{"formula": "LiGe2VO6", "sg": "P21/c", "xc": "DFT-r2SCAN", "remark": "without scattering by spins", "a-axis lattice thermal conductivity at 300 K (r2SCAN, phonon BTE) [W/mK]": 3.55, "lattice thermal conductivity along the b axis at 300 K (BTE, r2SCAN) [W/mK]": 4.15, "c-axis phonon thermal conductivity κph at T = 300 K (Boltzmann transport equation, r²SCAN meta-GGA) [W/mK]": 4.16, "isotopically pure average lattice thermal conductivity at 300 K (r2SCAN, BTE) [W/mK]": 3.91, "largest eigenvalue of κ_lat (r2SCAN, phonon BTE, T = 300 K) [W/mK]": 4.20}
{"formula": "NaScTe2", "sg": "R-3m", "xc": "DFT-r2SCAN", "a-axis lattice thermal conductivity at 300 K (r2SCAN, phonon BTE) [W/mK]": 3.32, "lattice thermal conductivity along the b axis at 300 K (BTE, r2SCAN) [W/mK]": 3.32, "c-axis phonon thermal conductivity κph at T = 300 K (Boltzmann transport equation, r²SCAN meta-GGA) [W/mK]": 1.41, "phonon mean-free-path at a normalised accumulated thermal conductivity of 0.5 at 300 K (Peierls–Boltzmann equation, r²SCAN) [nm]": 13.7, "isotopically pure average lattice thermal conductivity at 300 K (r2SCAN, BTE) [W/mK]": 2.72, "Γ_4ph/Γ_total of heat-carrying phonons at 300 K (r2SCAN, BTE) [%]": 12.3}
{"formula": "sodium gallate", "sg": "Pna2_1", "xc": "DFT-r2SCAN", "a-axis lattice thermal conductivity at 300 K (r2SCAN, phonon BTE) [W/mK]": 7.97, "lattice thermal conductivity along the b axis at 300 K (BTE, r2SCAN) [W/mK]": 10.52, "c-axis phonon thermal conductivity κph at T = 300 K (Boltzmann transport equation, r²SCAN meta-GGA) [W/mK]": 9.71, "phonon mean-free-path at a normalised accumulated thermal conductivity of 0.5 at 300 K (Peierls–Boltzmann equation, r²SCAN) [nm]": 51.8, "isotopically pure average lattice thermal conductivity at 300 K (r2SCAN, BTE) [W/mK]": 9.45, "Γ_4ph/Γ_total of heat-carrying phonons at 300 K (r2SCAN, BTE) [%]": 8.0}
{"formula": "Ca2CdO3", "sg": "P-3m1", "xc": "DFT-r2SCAN", "a-axis lattice thermal conductivity at 300 K (r2SCAN, phonon BTE) [W/mK]": 9.57, "lattice thermal conductivity along the b axis at 300 K (BTE, r2SCAN) [W/mK]": 9.57, "c-axis phonon thermal conductivity κph at T = 300 K (Boltzmann transport equation, r²SCAN meta-GGA) [W/mK]": 5.66, "phonon mean-free-path at a normalised accumulated thermal conductivity of 0.5 at 300 K (Peierls–Boltzmann equation, r²SCAN) [nm]": 14.4, "isotopically pure average lattice thermal conductivity at 300 K (r2SCAN, BTE) [W/mK]": 8.41, "Γ_4ph/Γ_total of heat-carrying phonons at 300 K (r2SCAN, BTE) [%]": 9.5}
{"formula": "Lu2MoO6", "sg": "C2/c", "xc": "DFT-r2SCAN", "a-axis lattice thermal conductivity at 300 K (r2SCAN, phonon BTE) [W/mK]": 2.46, "lattice thermal conductivity along the b axis at 300 K (BTE, r2SCAN) [W/mK]": 2.22, "c-axis phonon thermal conductivity κph at T = 300 K (Boltzmann transport equation, r²SCAN meta-GGA) [W/mK]": 3.11, "phonon mean-free-path at a normalised accumulated thermal conductivity of 0.5 at 300 K (Peierls–Boltzmann equation, r²SCAN) [nm]": 22.3, "isotopically pure average lattice thermal conductivity at 300 K (r2SCAN, BTE) [W/mK]": 2.65, "Γ_4ph/Γ_total of heat-carrying phonons at 300 K (r2SCAN, BTE) [%]": 5.8}
{"formula": "Sr2CaLa2Ti3O12", "sg": "P1", "xc": "DFT-r2SCAN", "a-axis lattice thermal conductivity at 300 K (r2SCAN, phonon BTE) [W/mK]": 1.38, "lattice thermal conductivity along the b axis at 300 K (BTE, r2SCAN) [W/mK]": 1.45, "c-axis phonon thermal conductivity κph at T = 300 K (Boltzmann transport equation, r²SCAN meta-GGA) [W/mK]": 1.48, "phonon mean-free-path at a normalised accumulated thermal conductivity of 0.5 at 300 K (Peierls–Boltzmann equation, r²SCAN) [nm]": 7.7, "isotopically pure average lattice thermal conductivity at 300 K (r2SCAN, BTE) [W/mK]": 1.44, "Γ_4ph/Γ_total of heat-carrying phonons at 300 K (r2SCAN, BTE) [%]": 15.9}
{"formula": "zinc blende ZnTe", "xc": "DFT-r2SCAN", "a-axis lattice thermal conductivity at 300 K (r2SCAN, phonon BTE) [W/mK]": 19.22, "lattice thermal conductivity along the b axis at 300 K (BTE, r2SCAN) [W/mK]": 19.22, "c-axis phonon thermal conductivity κph at T = 300 K (Boltzmann transport equation, r²SCAN meta-GGA) [W/mK]": 19.22, "phonon mean-free-path at a normalised accumulated thermal conductivity of 0.5 at 300 K (Peierls–Boltzmann equation, r²SCAN) [nm]": 471.3, "isotopically pure average lattice thermal conductivity at 300 K (r2SCAN, BTE) [W/mK]": 20.06, "Γ_4ph/Γ_total of heat-carrying phonons at 300 K (r2SCAN, BTE) [%]": 23.0, "experimental value": "thermal conductivity = 0.18 W/(cm K) (cubic, 300 K), thermal conductivity = 0.18 W/(cm K) (300 K, lattice part)"}
{"formula": "SrB2S4", "sg": "P2_1/c", "xc": "DFT-r2SCAN", "a-axis lattice thermal conductivity at 300 K (r2SCAN, phonon BTE) [W/mK]": 1.79, "lattice thermal conductivity along the b axis at 300 K (BTE, r2SCAN) [W/mK]": 2.06, "c-axis phonon thermal conductivity κph at T = 300 K (Boltzmann transport equation, r²SCAN meta-GGA) [W/mK]": 2.89, "phonon mean-free-path at a normalised accumulated thermal conductivity of 0.5 at 300 K (Peierls–Boltzmann equation, r²SCAN) [nm]": 19.4, "isotopically pure average lattice thermal conductivity at 300 K (r2SCAN, BTE) [W/mK]": 2.18, "Γ_4ph/Γ_total of heat-carrying phonons at 300 K (r2SCAN, BTE) [%]": 7.0}